| crystal | symmetry | system | method | net moment [μB/atom] |
|---|---|---|---|---|
| tetragonal Sc4ZrFe5 | No. 123 | at 6 gigapascals | r2SCAN meta-GGA | 0.40 |